## Zn₂Ca₂O₂SeTe (P3m1, #156)
DFT (PBEsol) results
mean electron mass: 0.20 electron masses

## Al₆ScInN₈ (P3m1, #156)
r2SCAN meta-GGA results
mean electron mass: 0.53 electron masses

## ZnMgLi₂N₂ (R3m, #160)
DFT (PBEsol) results
mean electron mass: 0.19 electron masses

## Bi₃Rb₃Te₂SSe₃ (Cm, #8)
r2SCAN meta-GGA results
mean electron mass: 0.20 electron masses

## AlCdSbSe (R3m, #160)
TASK results
mean electron mass: 0.17 electron masses

## Be₄ZnS₂Se₃ (Imm2, #44)
DFT (PBEsol) results
mean electron mass: 0.45 electron masses

## LaNaTe₂ (P3̄m1, #164)
AM05 results
mean electron mass: 0.69 electron masses

## SnCaO₂ (Pmmn, #59)
BEEF-vdW results
remark: doubtful
mean electron mass: 0.50 electron masses

## K2AuCuTe2 (C2/m)
r2SCAN meta-GGA results
mean electron mass: 0.35 electron masses

## Be₄MgS₂Se₃ (Imm2, #44)
TASK results
mean electron mass: 0.40 electron masses

## Ca2ZrTiO6 (C2/m)
r2SCAN+D3(BJ)-ATM results
mean electron mass: 0.86 electron masses

## IrSbP (P2₁/c, #14)
DFT (PBEsol) results
mean electron mass: 0.49 electron masses

## ZnPbS₂ (Pmn2₁, #31)
GLLB-SC results
mean electron mass: 0.31 electron masses

## NaYSeTe (R3m)
DFT-LDA results
mean electron mass: 0.48 electron masses

## Al₂PTaO₈ (Cmmm, #65)
r2SCAN meta-GGA results
remark: doubtful
mean electron mass: 0.97 electron masses

## NaBrF2 (P63/mmc)
DFT-LDA results
mean electron mass: 0.75 electron masses

## LiSbAs₂ (I4̄2d, #122)
r2SCAN meta-GGA results
remark: doubtful
mean electron mass: 0.52 electron masses

## CdZn₂Te₃ (Cmc2₁, #36)
HSE06 hybrid DFT results
mean electron mass: 0.11 electron masses

## CuCs₅Sb₂ (R3̄m, #166)
DFT-LDA results
mean electron mass: 0.22 electron masses

## Mg₂Ba₄Sb₃As (Cm, #8)
r2SCAN meta-GGA results
mean electron mass: 0.39 electron masses

## AlGeTe3 (P-31m)
rVV10 results
mean electron mass: 0.08 electron masses

## Zn₄MgS₃Te₂ (I4̄m2, #119)
DFT (PBEsol) results
mean electron mass: 0.15 electron masses

## LiClF2 (R-3m)
TASK results
mean electron mass: 1.34 electron masses

## AuRbSeSO₈ (P1, #1)
r2SCAN+D4 results
remark: doubtful
mean electron mass: 4.08 electron masses